Computed values

According to r2SCAN, a Zn atom (neighbours O at 1.91, 1.92 and 1.95 Å; H at 1.77 Å; nearest metal Zn at 2.90 Å; 1.69 Å from the defect) at an O vacancy holding one H (charge -1; as H on metal; the missing O was bonded to 1 In and 3 Zn; nearest metals Zn at 1.7 Å, In at 2.0 Å, Zn at 2.3 Å, Zn at 3.1 Å and Zn at 3.2 Å) in amorphous InGaZnO4 of low density (4.75 g/cm³) (remark: such values missed their lab check; a learned potential made the glass; it may ionize in a larger cell; metals trap two of the electrons, and in HSE06 such forms are almost never as stable as charge +1) has a C_Q(⁶⁷Zn) of 22.0 MHz and an asymmetry parameter of the nuclear quadrupole interaction of 0.37.